First-principles data

Co1 O4 Zn3 in P3m1, No. 156; r2SCAN meta-GGA; mass density: 5.63 g/cm³; energy above the convex hull of competing phases: 32 meV atom⁻¹; crystal binding energy relative to isolated atoms: 4.06 eV per atom
Ag1 Cr1 P2 Se6 in P-31c, No. 163; r2SCAN+rVV10 (remark: the magnetic order is undecided); net magnetic moment μ: 0.30 μ_B/atom
L21 Mn2VSi; r2SCAN meta-GGA; net magnetic moment μ: 0.25 μ_B/atom
Ba3FeRuO7 in I4mm; r2SCAN+U; largest local moment: 3.83 μB; spontaneous magnetization: 0.00 T; absolute value of the spin polarization at EF: 0.0 %; energetic preference for ferromagnetism over the lowest-lying alternative ordering: -35 meV per magnetic atom
PdP2 in C2/c; r2SCAN meta-GGA; net magnetic moment μ: 0.00 μ_B/atom
NaB2AsO6 in P1; r2SCAN meta-GGA; calculated Eg^dir: 4.71 eV
Heusler Pd2TiSn; r2SCAN meta-GGA; calculated energy gap: 0.00 eV
C2 O6 Rb1 Sc1 in R-3m, No. 166; r2SCAN+rVV10; modulus of rigidity: 31 GPa; elastic modulus: 78 GPa